* Cu2GeSeTe2 (Imm2, orthorhombic): PET-OMat-S (machine-learned potential) bulk modulus K 52 GPa
* lead cadmium tin telluride Pb3CdSnTe5 (Cm, monoclinic), (010)-oriented surface, film thickness 9.0 Å: vdW-DF2 (remark: doubtful: it includes the strain energy of another functional's geometry) surface energy per unit area 0.15 J m⁻²